Simulation summary

Crystal & Space group & Case & Functional & Result \\
\hline
LuMgCu & P$\bar{6}$2m & - & r2SCAN meta-GGA & ΔH$_f$ -0.19 eV per atom \\
LaRuOsSi2 & I-4m2 & - & DFT (PBEsol) & total magnetic moment per atom 0.00 μB/atom \\
Cs$_2$(SH)(SeH) & Pm & (11$\bar{1}$) facet & r2SCAN+rVV10 & surface energy γ 0.20 J/m2 \\
Co$_{11}$Ga & P$\bar{3}$m1 & - & r2SCAN meta-GGA & total magnetic moment per atom 1.59 μB/atom \\